According to PBEsol, a Cu-on-B substitution in c-boron monophosphide (1-in-27 replacement) (remark: doubtful) has a net spin moment of the cell of 0.222 μB and a largest spin moment on one atom of 0.031 μB.
At the r²SCAN+D3(BJ)-ATM level, the neutral V_Sr defect (site 1 of 5) in ordered Sr1.25Ca0.75Si in Pm (24 atoms per supercell) shows a net spin moment of the cell of 1.991 μB.
According to r2SCAN, the neutral V_Br defect in Ca2H3Br in P-3m1 (54 atoms per supercell) has a net spin moment of the cell of 1 μB and a largest spin moment on one atom of 0.017 μB.
According to r²SCAN+rVV10, the neutral V_Mn defect in double perovskite CrMn2SbO6 (40 atoms per supercell) (remark: not the ground state) has a net spin moment of the cell of 45 μB and a largest spin moment on one atom of 4.350 μB.
According to r2SCAN, the Ni_Ga defect in chalcopyrite copper gallium diselenide (site fraction 1/10) has a net spin moment of the cell of 2.918 μB and a largest spin moment on one atom of 1.301 μB.
According to r2SCAN, Hf2Pt8AlNi5 in P1 (long dopant–dopant distance) (remark: doubtful) has a net spin moment of the cell of 8.908 μB.
According to PBEsol+SOC, Sc substituting for Ca in Na3Ca3AlSb4 in P63mc (1 in 12) (remark: doubtful: the moment doesn't fit the electron count, so bands are partly filled on this k-mesh) has a net spin moment of the cell of 0.507 μB, a largest spin moment on one atom of 0.217 μB and a largest orbital moment on one atom, in size of 0.006 μB.
According to r2SCAN, the Se_Ga defect in gallium phosphide (GaP) (site fraction 1/16) has a net spin moment of the cell of 1 μB and a largest spin moment on one atom of 0.310 μB.